Computed values

With r2SCAN+rVV10, we obtain for trigonal MoTc(0001) surface (P3̄m1, trigonal) an E_surf of 3.33 J m-2.

With r2SCAN, we obtain for rhombohedral MgGeSe₂(101̄7) surface (R3̄m, rhombohedral) (remark: perhaps lowered by a distortion) an E_surf of 0.24 J m-2.

Calculations on a (100) slab of tetragonal Co₃P (tricobalt phosphide) (P4/nmm, tetragonal) with r2SCAN yield an E_surf of 2.20 J m-2.

Calculations on the (110) surface of Ga4SnSb3 (I-42m) with r2SCAN yield an E_surf of 0.58 J m-2.